defective SrHfO₃ in the perovskite structure with 1 O vacancy and 2 Hf-site In per 8 f.u., most stable of the arrangements considered, mechanically free, symmetry Pm
functional: DD-PBE0 on r2SCAN+rVV10 geometries
remark: not checked against measurements
computed band-gap energy: 4.28 eV

tetragonal (P42/nmc) HfO2 with C on 3.12% of the anion sites and compensating vacancies on 3.12% of the O sites, stress-free, Hf32C2O60 cell
functional: DFT-HSE06
remark: the same calculation in r2SCAN+rVV10 missed its lab check; the tetragonal cell is distorted, and is tetragonal only on average
orientationally averaged static dielectric constant, clamped cell: 40.9
lowest eigenvalue of the clamped static dielectric tensor: 21.9
intermediate principal component of the static permittivity tensor (clamped): 45.5
largest principal static dielectric constant at fixed strain: 55.4

amorphous Ga-Zn oxide (Ga:Zn = 5:1), O atom (neighbours Ga at 1.94 Å (which has 3 O), Zn at 2.01 Å (4 O), Ga at 2.03 Å (4 O), Ga at 2.05 Å (5 O); 2.3 Å from the defect) at an O vacancy (charge 0; the missing O was bonded to 3 Ga; nearest metals Ga at 1.5 Å, Ga at 1.6 Å, Ga at 2.1 Å, Ga at 3.6 Å and Ga at 3.7 Å)
functional: HSE06 on r2SCAN geometries
remark: such values missed their lab check; a learned potential made the glass; the sign means little, as η is near 1
NQCC C_Q for ¹⁷O: -2.02 MHz
EFG asymmetry parameter η: 0.79

amorphous In-Zn-O with In:Zn = 5:1, O atom (bonded to 3 In and 1 Zn; 3.11 Å from the defect) at an O vacancy holding one H (charge -1; as H on metal; the missing O was bonded to 3 In; nearest metals In at 1.7 Å, In at 1.9 Å, In at 2.3 Å, Zn at 3.0 Å and In at 3.8 Å)
functional: DFT-r2SCAN
remark: not checked against measurements; a learned potential made the glass; it may ionize in a larger cell; metals trap two of the electrons, and in HSE06 such forms are almost never as stable as charge +1; without the cell's charged background, about 0.2 eV higher per unit of positive charge; with the core hole its sign may differ
initial-state O 1s core-level binding energy shift relative to the O average in the defect-free film: -0.12 eV
initial-state chemical shift of the O 1s XPS binding energy from the same atom's defect-free value: -0.01 eV

wurtzite GaN [P63mc], Al on Ga's site next to Li on Ga's site, charge 0, spin 1, about C1 symmetry, nucleus: Ga with 4 N at 1.92 to 1.94 Å, 1.94 Å from the atom with the most spin
functional: DFT-HSE06
remark: the isotropic part lacks core polarization
⁶⁹Ga A-tensor eigenvalue of least magnitude: -51.1 MHz
⁶⁹Ga principal hyperfine coupling constant (second largest in magnitude): -52.7 MHz
principal value of A(⁶⁹Ga) with the greatest magnitude: -53.7 MHz

zinc blende SiGe, Mn substituting for Si (Mn_Si), an ordered alloy, charge -1, spin 2, about Cs symmetry, nucleus: Si with 4 Ge at 2.37 to 2.41 Å, 3.95 Å from the atom with the most spin, mean of 2 alike
functional: DD-PBE0 on HSE06 geometries
remark: may be spin-contaminated
spin density integrated over the atom's Voronoi cell: 0.014 electrons

amorphous In-Ga-O with In:Ga = 3:1, O atom (bonded to 3 In and 1 Ga; 3.71 Å from the defect) at interstitial H (charge +1; as a hydroxyl; nearest metals In at 2.6 Å, Ga at 2.6 Å, Ga at 2.7 Å, In at 2.9 Å and In at 2.9 Å)
functional: HSE06 on r2SCAN geometries
remark: such values missed their lab check; a learned potential made the glass
NQCC C_Q for ¹⁷O: -2.88 MHz

monoclinic HfO₂, Cu–La defect pair (Cuᵢ–La_Hf), total spin moment of 1 μB in the -1 charge state and 0 μB in the -2 charge state
functional: DFT-r2SCAN
remark: one charge is never the lowest (negative U); such values missed their lab check
lattice relaxation energy in charge state -1, starting from the relaxed structure of charge state -2: 0.96 eV
Huang–Rhys factor S for relaxation in charge state -1 from the geometry of charge state -2: 29
effective mode energy in charge state -1, one-dimensional -1/-2 configuration coordinate: 27 meV
lattice relaxation energy in charge state -2, starting from the relaxed structure of charge state -1: 0.88 eV
Huang–Rhys factor S for relaxation in charge state -2 from the geometry of charge state -1: 24
effective mode energy in charge state -2, one-dimensional -1/-2 configuration coordinate: 29 meV

unpassivated Si(111)-2×2 surface with silicon adatoms, reaction SiH2I2(g) → SiH2I* + I* (dissociative adsorption; SiH2I goes to the Si rest atom and I to the Si adatom) at an adatom and the nearest rest atom (bare Si and bare Si), slab model with a 1.54 nm² lateral cell
functional: RPBE//r2SCAN+rVV10
remark: r2SCAN+rVV10 missed its lab check on barriers
barrier height referenced to the adsorbed state: 0.15 eV
transition state energy with respect to the isolated reactants: 0.30 eV
ΔE‡_rev: 1.83 eV
overall activation energy, largest rise from any state to a later one: 0.30 eV

second transition state in the aqueous cleavage of the Si-Si bond of SiH(OSiH3)2-SiH3 (a cluster model of silicon's native oxide) by HF2⁻ with NH4⁺, 3 further explicit waters, etchant at 1 mol/L, its parts already together, associative path; at this point: Si-Si breaks and 2 H transfers
functional: ωB97M-V/SMD//B3LYP-D4
Si-Si WBO (bond to leaving group): 0.40
central Si atomic charge (IAO): 1.55 e
partial charge on the leaving silicon from intrinsic atomic orbital analysis: -0.15 e

polar o-Hf₀.₇₅Zr₀.₂₅O₂ with 6.25% of the cations replaced by Mg and 3.12% of the O sites left vacant as compensation, 0 GPa, Hf₂₃Zr₇Mg₂O₆₂ quasirandom supercell, single configuration
functional: r2SCAN+rVV10
density (ρ): 9.032 g/cm³
effective polar phonon frequency ω_eff: 305 cm-1

dissociation of adsorbed AlH(CH₃)₂ into adsorbed Al(CH₃)₂ and H on Al/Sc-terminated Al₃Sc(111) at a preadsorbed Sc coverage of 10.3 nm⁻², slab area 1.16 × 10⁻¹⁴ cm² per cell
functional: harmonic transition-state theory on r2SCAN+rVV10//rev-vdW-DF2
remark: the same calculation in rev-vdW-DF2 missed its lab check on clean surfaces' barriers; the program warned about an electronic state; it may split as it lands; may include the slab's own magnetism
decadic logarithm of the forward rate coefficient in s⁻¹ at 200 °C: 11.6
decadic logarithm of the forward rate coefficient in s⁻¹ at 300 °C: 12.0
decadic logarithm of the forward rate coefficient in s⁻¹ at 400 °C: 12.2

CH3CCH adsorbed on Rh(100)
functional: RPBE//rev-vdW-DF2
remark: the same calculation in rev-vdW-DF2 missed its lab check
adsorption energy E_ads (negative = bound): -2.31 eV
formation energy referenced to gas-phase CH₄ and H₂: 2.66 eV

(0001) surface of fluorinated α-Al₂O₃, 10.2 F atoms/nm², ligand transfer F* + SiCl4 → Cl* + SiFCl3, which hands Cl to a top Al atom (originally bonded to 2 O and 2 F; already with 1 Cl in place of as many F), periodic surface cell, 1.37 nm² in area
functional: r2SCAN+rVV10
remark: the starting surface has a lower form
interatomic Cl-Al distance in the activated complex (bond made by the reaction): 2.34 Å
interatomic Si-F distance in the activated complex (bond made by the reaction): 1.92 Å
Si-Cl separation at the saddle point (bond broken in the reaction): 2.63 Å
lower bound on the imaginary-mode wavenumber of the transition state: 129 cm-1

Al₄Sb₃As [P4̄3m, #215], Re substituting for Al (Re_Al), atomically ordered alloy
functional: DD-RSH-CAM
most positive thermodynamically stable charge state: 1 e
lowest stable charge state: -1 e

Ru(0001) with hcp-site O at one-quarter-monolayer coverage in a (2×2) arrangement, band of the C-H stretch of CH3 bonded to N (mixed with the antisymmetric C-H stretch of CH3 bonded to N; the 2nd highest in wavenumber of 4 such; 2 modes per cell) at the reacting site after the step Hf(NMe2)4 → Hf(NMe2)3* + NMe2*, computational cell 1.0 nm² in area
functional: r2SCAN+rVV10
remark: such values missed their lab check in r2SCAN+rVV10; the product may have lower forms
harmonic vibrational frequency (intensity-weighted average): 2948 cm-1
anharmonic wavenumber ν̃_anh (Morse approximation): 2819 cm-1
harmonic wavenumber ν̃ of the deuterated analogue (D instead of H): 2164 cm-1

monoclinic ZrO₂, N–Mg defect pair (N_O–Mg_Zr), minimum-energy configuration at every charge state
functional: DD-r2SCAN
remark: the supercell may bias an open shell's anisotropy; not checked against measurements
algebraically smallest eigenvalue of P_ij, the elastic dipole tensor, in the 0 charge state (positive if the crystal expands): -4.6 eV
middle principal value of the elastic dipole tensor P_ij at q = 0 (positive = expands the crystal): 0.7 eV
highest principal component of the elastic dipole tensor, P_max (charge state 0, positive for expansion of the host): 5.8 eV

gaseous Ir(CO)(CNMe), name: carbonyl(methyl isocyanide)iridium
functional: G0W0@ωB97X-D3(BJ)//ωB97X-D3(BJ)
remark: not checked against measurements
ionisation energy of occupied level 7, counted from the highest, degenerate levels grouped: 13.4 eV
ionisation energy of occupied level 8, counted from the highest, degenerate levels grouped: 13.4 eV
ionisation energy of occupied level 9, counted from the highest, degenerate levels grouped: 15.1 eV
ionisation energy of occupied level 10, counted from the highest, degenerate levels grouped: 16.3 eV
ionisation energy of occupied level 11, counted from the highest, degenerate levels grouped: 17.0 eV
ionisation energy of occupied level 12, counted from the highest, degenerate levels grouped: 18.4 eV

β-Ga₂O₃, K substituting for Ga (K_Ga), charge +1, spin 3/2, on the Ga site with 4 O at a mean 1.84 Å, about C1 symmetry, nucleus: Ga with 6 O at 1.88 to 2.11 Å, 5.07 Å from the atom with the most spin
functional: r2SCAN on HSE06 geometries
remark: a lower, rearranged state exists
⁶⁹Ga quadrupolar coupling constant C_Q: -23.5 MHz
spin density integrated over the atom's Voronoi cell: -0.009 electrons

NiAl3 [Pnma], cementite-type structure, axes c < a < b, in shear on (010) along [100], other stresses relaxed
functional: DFT-r2SCAN
ΔV/V_0 at shear strain γ = 21%: 2.9 %
ΔV/V_0 at shear strain γ = 22.8%: 3.4 %
ΔV/V_0 at shear strain γ = 24.5%: 3.8 %

first transition state in the aqueous cleavage of the Si-O bond of Si-OH at a corner of the cube Si8O12, whose other corners bear H (a cluster model of SiO2) by water (helped by H3PO4), 3 further explicit waters, etchant at 1 mol/L, associative path; at this point: Si-O forms and 2 H transfers
functional: ωB97M-V/SMD//B3LYP-D4
Wiberg index of the scissile Si–O bond to the leaving group: 0.55
central Si atomic charge (IAO): 1.90 e
partial charge on the leaving oxygen from intrinsic atomic orbital analysis: -0.70 e
Si-O Wiberg bond order (forming bond): 0.51

α-cristobalite SiO2(101) with 4.9 single silanols per nm², etch step (*O)SiF3 + HCl(g) + H2O(g) → *OH + H2O(g) + SiClF3(g) (HCl breaking the last Si-O back bond, with H2O as the proton's relay; once the site has reacted with 2 HF), 1.63 nm² cell
functional: r2SCAN+rVV10
remark: this method missed its lab check on barriers; a higher saddle may lie on the way; a proton is already shared or passed in the adsorbed state; the saddle covers only a later part of the step; the saddle may be that of another motion
E_act (adsorbed reactants → TS): 1.17 eV
effective activation energy E_a,eff (largest rise from any state to any subsequent state, desorption included): 1.78 eV

pristine Ir(111), ordered monolayer of the sulfonic acid C12H26O3S (R-SO3H → RSO3* + ½ H2, R = dodecyl), 3.93 molecules/nm², 1 per cell
functional: rev-vdW-DF2
tail gauche bond count: 0 per cell
mean molecule–substrate bond count: 2 per molecule
average O–Ir bond length (molecule–surface): 2.13 Å

amorphous In-Ga-O with In:Ga = 1:5, O atom (neighbours Ga at 1.86 Å (which has 4 O), Ga at 1.93 Å (5 O), In at 2.06 Å (5 O); 3.76 Å from the defect) at an O vacancy (charge 0; the missing O was bonded to 3 Ga; nearest metals Ga at 1.5 Å, Ga at 1.6 Å, Ga at 2.3 Å, In at 3.5 Å and Ga at 3.7 Å)
functional: LAK on r2SCAN geometries
remark: such values missed their lab check; a learned potential made the glass
NQCC C_Q for ¹⁷O: 4.63 MHz
EFG asymmetry parameter η: 0.22

PH₃ adsorbed on AlN(101̄0), with one F on each top Al and one H on each top N, molecular adsorption, coverage 1.08 nm⁻²
functional: r2SCAN+rVV10
adsorbate net charge from Bader analysis: 0.06 e
vacuum level shift ΔE_vac due to adsorption: -0.46 eV

Sb-doped Σ3 (112)[11̄0] symmetric tilt grain boundary in bcc Mo, solute at the most compressed Mo site of the GB, 1 atom per 0.73 nm²
functional: DFT-r2SCAN
remark: this method missed its lab check
ΔE_seg (bulk Mo substitutional reference, negative = exothermic segregation): -0.03 eV

gallium arsenide GaAs, vacancy–Mg defect pair (V_Ga–Mg_Ga), charge -2, atom: Mg with 4 As at 2.55 to 2.73 Å, part of the defect
functional: DFT-r2SCAN
net Bader charge on Mg in the ground state: 1.53 e

bare (110) facet of GaP, etch step *GaF + HF(g) → *GaF-F + H (on 1 P) (HF splitting its H-F bond; once the site has reacted with 1 HF), periodic surface cell, 1.25 nm² in area
functional: RPBE//r2SCAN+rVV10
remark: not checked against measurements; other bonds change too; the product isn't quite the equation's
activation barrier in the reverse direction: 1.39 eV

indium gallium zinc oxide InGaZnO₄ [P2/m, #10], Re substituting for Ga (Re_Ga), Ga and Zn ordered in rows, charge +2, spin 1, about Cs symmetry, nucleus: O with 1 Re at 1.96 Å and 3 In at 2.25 to 2.31 Å, 1.96 Å from the atom with the most spin
functional: DFT-HSE06
¹⁷O A_iso: -2.33 MHz
¹⁷O anisotropic HFCC A_aniso (A∥ = A_iso + 2A_aniso): 4.85 MHz
¹⁷O quadrupolar coupling constant C_Q: -2.51 MHz
EFG asymmetry parameter η: 0.00
spin density integrated over the atom's Voronoi cell: 0.117 electrons
PAW-sphere s spin population of the atom: 0.001 electrons

a Ge dangling bond (backed by two O and one Ge) with added OH near the interface of GeO2 on Ge(001) (model 2), 1.2 Å into the amorphous GeO2 from interface 1
functional: DFT-HSE06
remark: one site in one model; the site was built around H, so may be tight; a lower structure may be missing; not checked against measurements
ΔE_pass vs. O₂ and H₂ molecules, Fermi level at the Ge midgap (exothermic < 0): -3.53 eV
reaction energy for passivation by H₂O with release of 1/2 H₂ (E_F at Ge mid-gap, negative = exothermic): -0.92 eV

an extra He atom in amorphous MoN, in one cell, at the most stable site, with nearby atoms Mo 2.22, N 2.38, N 2.44, N 2.46, N 2.48, Mo 2.56 Å away, without zero-point energy
functional: PBEsol on rescaled r2SCAN geometries
remark: not checked against measurements; a learned potential made the glass
lowest solution energy per atom vs. He gas: 0.68 eV

shorted metal-ferroelectric-metal structure of Pca2_1 Hf₀.₅Zr₀.₅O₂(001) with Ti-terminated TiN(111) as top and bottom electrodes, 8 cation planes thick, ordered alloy, rock-salt TiN strained to fit the film, abrupt single-domain model, polarization counted from cubic fluorite, with 1/2 H added for each outermost cation at its top interface
functional: TASK on r2SCAN+rVV10 geometries
remark: not checked against measurements; such voltages were far off in lab checks, mostly with the wrong sign
built-in potential at zero displacement field (top minus bottom electron barrier): 0.59 V